DFT results

Compound & Space group & System & Functional & Result \\
\hline
Sc3Se2S2 & C2/m & uniaxial strain ε = +1% along [010] & r2SCAN & longest Sc–neighbour distance in the first coordination sphere 2.794 Å; average lateral strain -0.259 % \\
Sc6IrCo5 & Cmmm & - & PBEsol & longest Sc–neighbour distance in the first coordination sphere 3.155 Å \\
ScFeC2 & Amm2 & +0.8% biaxial strain in the (001) plane & PBEsol & longest Sc–neighbour distance in the first coordination sphere 2.836 Å; strain along the (001) plane normal -0.635 % \\
Zr3Sc3Rh4In6 & Amm2 & - & r2SCAN & longest Sc–neighbour distance in the first coordination sphere 3.333 Å \\
Sc2Cu6Ge & C2/m & uniaxial strain ε = -1.5% along [100] & r2SCAN & longest Sc–neighbour distance in the first coordination sphere 3.394 Å; average lateral strain 0.471 % \\
BaScAuTe3 & Cmcm & biaxial ε∥ = -2.4%, (001) plane & HSE06 & longest Sc–neighbour distance in the first coordination sphere 3.046 Å; strain along the (001) plane normal 1.326 % \\
Y5ScNi2Zn4 & C2/m & +2% biaxial strain in the (001) plane & r2SCAN & longest Sc–neighbour distance in the first coordination sphere 3.535 Å; strain along the (001) plane normal -1.382 % \\
Sc4N2Te3 & Pnma & uniaxial strain ε = +3% along [100] & HSE06 & longest Sc–neighbour distance in the first coordination sphere 2.106 Å; average lateral strain -0.773 % \\
orthorhombic perovskite YScO3 & - & uniaxial strain ε = +1% along [100] & r2SCAN & longest Sc–neighbour distance in the first coordination sphere 2.123 Å; average lateral strain -0.327 % \\
thortveitite-type Sc2Ge2O7 & C2/m & at a pressure of 6 GPa & HSE06 & longest Sc–neighbour distance in the first coordination sphere 2.155 Å; dilatation ΔV/V -3.634 % \\
Sc4Te3Se & Cmmm & uniaxial strain ε = +1.2% along [100] & r2SCAN & longest Sc–neighbour distance in the first coordination sphere 3.138 Å; average lateral strain -0.415 % \\
ScTaO4 & Cmmm & - & PBEsol & longest Sc–neighbour distance in the first coordination sphere 2.144 Å \\
Y2Ga4ScAlN8 & Amm2 & -3% uniaxial strain along [001] & HSE06 & longest Sc–neighbour distance in the first coordination sphere 2.098 Å \\
Y6ScInN8 & C2/m & biaxial ε∥ = -1%, (001) plane & r2SCAN & longest Sc–neighbour distance in the first coordination sphere 2.357 Å; strain along the (001) plane normal 0.548 % \\